First-principles data

Compound, System, Functional, Remark, Result
Ni(PF₃) on Ni-terminated δ-Ni₂Si(100) (b < a < c setting) with 1.9 PF₃ nm⁻² preadsorbed, 1.05 nm² cell, RPBE//rev-vdW-DF2, the same calculation in rev-vdW-DF2 missed its lab check on clean surfaces, "formation energy relative to Ni(s), HF(g), PH₃(g) and H₂(g) -2.13 eV; ΔE_ads relative to the clean surface (positive = weaker adsorption) 0.13 eV"
atomic H adsorbed on Al-terminated D023-ZrAl3(110), -, RPBE//rev-vdW-DF2, the same calculation in rev-vdW-DF2 missed its lab check, E_f [reference species: H₂(g)] -0.18 eV
adsorbed CHCHCCHC on Ir(100), -, rev-vdW-DF2, this method missed its lab check, ΔEf [CH₄(g)/H₂(g) reference] 4.09 eV
CHCHNCH adsorbed on Al-terminated NiAl(100), -, r2SCAN+rVV10//rev-vdW-DF2, the same calculation in rev-vdW-DF2 missed its lab check, "formation energy referenced to gas-phase CH₄, NH₃ and H₂ 3.21 eV"
"SiH₃SiHSiH₃(ads) on Mo₃Si(110) (Si-term., 3.0 CO/nm² preadsorbed)", 1.35 nm² cell, optB88-vdW//rev-vdW-DF2, the same calculation in rev-vdW-DF2 missed its lab check on clean surfaces; an adsorbate has partly split, ΔEf [SiH₄(g)/H₂(g) reference] -1.87 eV; ΔE_ads relative to the clean surface (positive = weaker adsorption) -0.03 eV
CH₃O on Ru(10-15) with 8.9 preadsorbed O atoms per nm², 1.35 nm² cell, optB88-vdW//rev-vdW-DF2, "the same calculation in rev-vdW-DF2 missed its lab check on clean surfaces; the layer rearranges into a higher form than its reference, and a lower one may exist; the search may have missed a lower arrangement of the layer", "formation energy referenced to gas-phase CH₄, H₂O and H₂ 0.45 eV; ΔE_ads relative to the clean surface (positive = weaker adsorption) 0.57 eV"
atomic H on Si-terminated IrSi(011) (b < a < c setting) with 5.1 Cl per nm² preadsorbed, 1.57 nm² cell, optB88-vdW//rev-vdW-DF2, the same calculation in rev-vdW-DF2 missed its lab check on clean surfaces, E_f [reference species: H₂(g)] -0.45 eV; ΔE_ads relative to the clean surface (positive = weaker adsorption) -0.16 eV
C vacancy near the SiO₂/4H-SiC interface on the polar faces (model 3), "3.2 Å into the 4H-SiC from interface 2, the C face, (000-1), of 4H-SiC against SiO2, at a site bonded to 4 Si, Fermi level at the VBM of 4H-SiC, against graphite", r2SCAN, one site in one model; not checked against measurements, defect formation energy E_f for q = +2 2.54 eV
NH₂ adsorbed on Rh(111) precovered with 2.5 Me-amd per nm², "1.57 nm² cell, Me-amd: N,N'-dimethylacetamidinate", r2SCAN+rVV10//rev-vdW-DF2, the same calculation in rev-vdW-DF2 missed its lab check on clean surfaces; the slab's lower magnetic state isn't used, ΔEf [NH₃(g)/H₂(g) reference] -0.43 eV
Cu(cod) adsorbed on Al/Cu-terminated θ-CuAl2(101), "cod: 1,5-cyclooctadiene", r2SCAN+rVV10//rev-vdW-DF2, the same calculation in rev-vdW-DF2 missed its lab check, "formation energy relative to Cu(s), CH₄(g) and H₂(g) 8.36 eV"
substitutional chlorine impurity (Cl_O) in amorphous In-Ga-Zn-O of composition In:Ga:Zn = 3:1:1, "at an O site originally bonded to Ga at 1.83 Å, In at 2.07 Å, In at 2.20 Å, Fermi level at the conduction band minimum, against ½Cl2 and ½O2", HSE06 (relaxed in HSE06), a learned potential made the glass; not checked against measurements; one site in one model; includes a lasting rearrangement of the glass, E^f (q = +1) 0.69 eV
SiH₃SiHSiH₃ adsorbed on Si-terminated TaSi₂(10-12) precovered with 6.5 I per nm², 1.53 nm² cell, rev-vdW-DF2, "this method missed its lab check on clean surfaces; the surface itself rearranges; the layer rearranges into a higher form than its reference, and a lower one may exist; an adsorbate has partly split; the search may have missed a lower arrangement of the layer", ΔEf [SiH₄(g)/H₂(g) reference] 0.49 eV
interstitial H in the HfO₂/Si(001) interface region, "7.9 Å into the Si from interface 2, the lower (001) face of Si against HfO2, bonded to 2 Si at charge +1, bonded to 1 Si at charge -1, Fermi level at the VBM of Si, against H2 molecules", r2SCAN, one site in one model; not checked against measurements, defect formation energy E_f for q = 0 1.60 eV
Ga on Al's site near the interface of Al2O3 on Al0.25Ga0.75N(0001), "4.8 Å into the amorphous Al2O3 from interface 1, the Ga face, (0001), of Al0.25Ga0.75N against Al2O3, at a site bonded to 4 O, Fermi level at the VBM of Al0.25Ga0.75N, against α-Ga and fcc Al", r2SCAN, one site in one model; not checked against measurements, defect formation energy E_f for q = 0 2.82 eV; defect formation energy E_f for q = -1 6.34 eV; defect formation energy E_f for q = -2 9.24 eV
vacant O site near the amorphous Al₂O₃/monolayer MoS₂ interface, "2.8 Å into the amorphous Al2O3 from interface 2, at a site bonded to 3 Al, Fermi level at the VBM of monolayer MoS2, against O2 molecules", HISS, one site in one model; includes a wider rearrangement of the stack; not checked against measurements, defect formation energy E_f for q = +1 3.85 eV
O_i near the interfaces of HfO₂ with a SiO₂ interlayer on Si(001), "2.0 Å into the amorphous SiO2 from interface 2, the first interface of SiO2 with HfO2, bonded to 1 Hf + 1 Si at charge -2, Fermi level at the VBM of Si, against O2 molecules", HSE06, one site in one model; not checked against measurements, defect formation energy E_f for q = -2 -1.97 eV